DFT results

Li2O (space group Fm-3m) by r2SCAN → r2SCAN harmonic volumetric specific heat at 298 K 3.57 MJ/(m³·K)